DFT results

Calculations on holes in Y2TiSnO7 [Imma] with r2SCAN+SOC yield a thermoelectric power at 300 K and a carrier density of 1e+18 cm⁻³ of 576 uV/K, a thermoelectric power at 300 K and a carrier density of 1e+19 cm⁻³ of 385 uV/K, a thermoelectric power at 300 K and a carrier density of 1e+20 cm⁻³ of 234 uV/K and a thermoelectric power at 300 K and a carrier density of 1e+21 cm⁻³ of 133 uV/K.
Calculations on electrons in CuInZrSeS2 [Cmcm] with HSE06+SOC yield a thermoelectric power at 300 K and a carrier density of 1e+18 cm⁻³ of -627 uV/K, a thermoelectric power at 300 K and a carrier density of 1e+19 cm⁻³ of -430 uV/K, a thermoelectric power at 300 K and a carrier density of 1e+20 cm⁻³ of -240 uV/K and a thermoelectric power at 300 K and a carrier density of 1e+21 cm⁻³ of -70 uV/K.
With HSE06+SOC, we obtain for holes in Y2ScIn3Te6 [C2/m] a thermoelectric power at 300 K and a carrier density of 1e+18 cm⁻³ of 9 uV/K, a thermoelectric power at 300 K and a carrier density of 1e+19 cm⁻³ of 63 uV/K and a thermoelectric power at 300 K and a carrier density of 1e+20 cm⁻³ of 24 uV/K.
With HSE06+SOC, we obtain for electrons in Ca4In2N [I4_1/amd] a thermoelectric power at 300 K and a carrier density of 1e+18 cm⁻³ of 6 uV/K, a thermoelectric power at 300 K and a carrier density of 1e+19 cm⁻³ of 6 uV/K, a thermoelectric power at 300 K and a carrier density of 1e+20 cm⁻³ of 6 uV/K and a thermoelectric power at 300 K and a carrier density of 1e+21 cm⁻³ of 9 uV/K.
With HSE06+SOC, we obtain for holes in BaLaMgSbO6 [F-43m] a thermoelectric power at 300 K and a carrier density of 1e+18 cm⁻³ of 723 uV/K, a thermoelectric power at 300 K and a carrier density of 1e+19 cm⁻³ of 525 uV/K, a thermoelectric power at 300 K and a carrier density of 1e+20 cm⁻³ of 329 uV/K and a thermoelectric power at 300 K and a carrier density of 1e+21 cm⁻³ of 147 uV/K.
Calculations on holes in alpha-BeH2 with r2SCAN+SOC yield a thermoelectric power at 300 K and a carrier density of 1e+18 cm⁻³ of 661 uV/K, a thermoelectric power at 300 K and a carrier density of 1e+19 cm⁻³ of 464 uV/K, a thermoelectric power at 300 K and a carrier density of 1e+20 cm⁻³ of 275 uV/K and a thermoelectric power at 300 K and a carrier density of 1e+21 cm⁻³ of 111 uV/K.
With r2SCAN+SOC, we obtain for electrons in Ca3SiN3F [C2/c] a thermoelectric power at 300 K and a carrier density of 1e+18 cm⁻³ of -407 uV/K, a thermoelectric power at 300 K and a carrier density of 1e+19 cm⁻³ of -217 uV/K, a thermoelectric power at 300 K and a carrier density of 1e+20 cm⁻³ of -69 uV/K and a thermoelectric power at 300 K and a carrier density of 1e+21 cm⁻³ of -37 uV/K.
With r2SCAN+SOC, we obtain for electrons in Sr2ZrO4 [Pbam] a thermoelectric power at 300 K and a carrier density of 1e+18 cm⁻³ of -468 uV/K, a thermoelectric power at 300 K and a carrier density of 1e+19 cm⁻³ of -273 uV/K, a thermoelectric power at 300 K and a carrier density of 1e+20 cm⁻³ of -107 uV/K and a thermoelectric power at 300 K and a carrier density of 1e+21 cm⁻³ of -33 uV/K.
With HSE06+SOC, we obtain for electrons in ordered Hf0.5Ti0.5O2 [I4_1md] a thermoelectric power at 300 K and a carrier density of 1e+18 cm⁻³ of -764 uV/K, a thermoelectric power at 300 K and a carrier density of 1e+19 cm⁻³ of -566 uV/K, a thermoelectric power at 300 K and a carrier density of 1e+20 cm⁻³ of -369 uV/K and a thermoelectric power at 300 K and a carrier density of 1e+21 cm⁻³ of -184 uV/K.
Calculations on electrons in Sr3MgTa2O9 [P-3m1] with HSE06+SOC yield a thermoelectric power at 300 K and a carrier density of 1e+18 cm⁻³ of -445 uV/K, a thermoelectric power at 300 K and a carrier density of 1e+19 cm⁻³ of -253 uV/K, a thermoelectric power at 300 K and a carrier density of 1e+20 cm⁻³ of -106 uV/K and a thermoelectric power at 300 K and a carrier density of 1e+21 cm⁻³ of -54 uV/K.
With r2SCAN+SOC, we obtain for electrons in SnO(SO4) [C2/c] a thermoelectric power at 300 K and a carrier density of 1e+18 cm⁻³ of -432 uV/K, a thermoelectric power at 300 K and a carrier density of 1e+19 cm⁻³ of -239 uV/K, a thermoelectric power at 300 K and a carrier density of 1e+20 cm⁻³ of -84 uV/K and a thermoelectric power at 300 K and a carrier density of 1e+21 cm⁻³ of -22 uV/K.
Calculations on electrons in Bi2O3 [P2_1/c] with r2SCAN+SOC yield a thermoelectric power at 300 K and a carrier density of 1e+18 cm⁻³ of -634 uV/K, a thermoelectric power at 300 K and a carrier density of 1e+19 cm⁻³ of -436 uV/K, a thermoelectric power at 300 K and a carrier density of 1e+20 cm⁻³ of -243 uV/K and a thermoelectric power at 300 K and a carrier density of 1e+21 cm⁻³ of -73 uV/K.